Task: estimate the r²SCAN result for Sn3Se2I2 in R-3m.
Answer: effective hole mass m_h* along the direction of largest mass 0.32 m_e, VB1–VB2 splitting at the VBM 1.35 eV, minimum energy separation to the next conduction band for states near the CBM 0.72 eV, smallest separation ΔE_min to the next band for near-edge hole states 1.11 eV and average intralayer effective mass of electrons at the r²SCAN level 0.30 m_e

Q: What does r²SCAN+rVV10 give for Cs2ZrO3 in Cmcm?
A: The effective hole mass m_h* along the direction of largest mass is 10.35 m_e, the VB1–VB2 splitting at the VBM is 0.10 eV, the minimum energy separation to the next conduction band for states near the CBM is 0.53 eV, the smallest separation ΔE_min to the next band for near-edge hole states is 0.00 eV, the magnitude of the exchange splitting of the conduction band edge is 0.00 eV and the absolute VBM offset between spin channels is 0.00 eV.

Q: What does r²SCAN+rVV10 give for KMnBi in P4/nmm (remark: or more)?
A: The effective hole mass m_h* along the direction of largest mass is 50 m_e.

Task: estimate the r²SCAN result for TlFeO2 in I-42d.
Answer: effective hole mass m_h* along the direction of largest mass 9.93 m_e, VB1–VB2 splitting at the VBM 0.44 eV, minimum energy separation to the next conduction band for states near the CBM 0.27 eV and smallest separation ΔE_min to the next band for near-edge hole states 0.21 eV

Q: What does r²SCAN give for barium disulfide (BaS2) in C2/c?
A: The effective hole mass m_h* along the direction of largest mass is 7.74 m_e, the VB1–VB2 splitting at the VBM is 0.15 eV, the minimum energy separation to the next conduction band for states near the CBM is 0.07 eV and the smallest separation ΔE_min to the next band for near-edge hole states is 0.09 eV.

Task: estimate the r²SCAN+rVV10 result for NiSe6I2 in P-1.
Answer: effective hole mass m_h* along the direction of largest mass 7.08 m_e, VB1–VB2 splitting at the VBM 0.49 eV, minimum energy separation to the next conduction band for states near the CBM 0.93 eV, smallest separation ΔE_min to the next band for near-edge hole states 0.18 eV and max(⟨m_e*⟩, ⟨m_h*⟩) 1.70 m_e

Task: estimate the a calculation of effective masses (r²SCAN on HSE06's structure, without spin-orbit coupling) result for Y2ZrMoO8 in P4/nbm (remark: or more).
Answer: effective hole mass m_h* along the direction of largest mass 50 m_e

Experiment gives ZnSiP2 (I-42d) a hole mass of 0.4 m_e (300 K, Hall effect).
Task: estimate the r²SCAN+rVV10 result for chalcopyrite-type zinc silicon diphosphide.
Answer: effective hole mass m_h* along the direction of largest mass 0.48 m_e, VB1–VB2 splitting at the VBM 0.13 eV, minimum energy separation to the next conduction band for states near the CBM 0.29 eV and smallest separation ΔE_min to the next band for near-edge hole states 0.06 eV

Task: estimate the r²SCAN+rVV10 result for HfSeIBr in Pnma.
Answer: effective hole mass m_h* along the direction of largest mass 1.992 m_e, VB1–VB2 splitting at the VBM 0.28 eV and electron DOS effective mass m*_DOS (limited) 1.46 m_e

Task: estimate the r²SCAN+rVV10 result for TlAlSe2 in I4/mcm.
Answer: effective hole mass m_h* along the direction of largest mass 3.76 m_e, VB1–VB2 splitting at the VBM 0.68 eV, minimum energy separation to the next conduction band for states near the CBM 2.80 eV, smallest separation ΔE_min to the next band for near-edge hole states 0.45 eV and max(⟨m_e*⟩, ⟨m_h*⟩) 0.57 m_e

Task: estimate the r²SCAN+rVV10 result for HfZr2Cl6 in Cm (remark: or more).
Answer: effective hole mass m_h* along the direction of largest mass 50 m_e

Task: estimate the r²SCAN result for LiInSe in Aem2.
Answer: effective hole mass m_h* along the direction of largest mass 0.84 m_e, VB1–VB2 splitting at the VBM 1.08 eV, minimum energy separation to the next conduction band for states near the CBM 0.61 eV, smallest separation ΔE_min to the next band for near-edge hole states 0.88 eV and max(⟨m_e*⟩, ⟨m_h*⟩) 0.42 m_e

Q: What does r²SCAN give for CaGa2Se2Br2 in P3m1?
A: The effective hole mass m_h* along the direction of largest mass is 2.45 m_e, the VB1–VB2 splitting at the VBM is 1.16 eV, the minimum energy separation to the next conduction band for states near the CBM is 0.97 eV, the smallest separation ΔE_min to the next band for near-edge hole states is 0.98 eV and the average intralayer effective mass of electrons at the r²SCAN level is 0.17 m_e.

Task: estimate the r²SCAN+rVV10 result for Sr2ScO3Cl in P4/nmm (remark: or more).
Answer: effective hole mass m_h* along the direction of largest mass 50 m_e

Q: What does r²SCAN give for orthorhombic ZnSiN2 in Pna21?
A: The effective hole mass m_h* along the direction of largest mass is 4.42 m_e, the VB1–VB2 splitting at the VBM is 0.00 eV, the minimum energy separation to the next conduction band for states near the CBM is 2.01 eV, the smallest separation ΔE_min to the next band for near-edge hole states is 0.00 eV, the magnitude of the exchange splitting of the conduction band edge is 0.00 eV and the absolute VBM offset between spin channels is 0.00 eV.

Task: estimate the r²SCAN result for cubic silver niobium oxide.
Answer: effective hole mass m_h* along the direction of largest mass 1.85 m_e, VB1–VB2 splitting at the VBM 0.58 eV, minimum energy separation to the next conduction band for states near the CBM 0.85 eV, smallest separation ΔE_min to the next band for near-edge hole states 0.33 eV, magnitude of the exchange splitting of the conduction band edge 0.00 eV and absolute VBM offset between spin channels 0.00 eV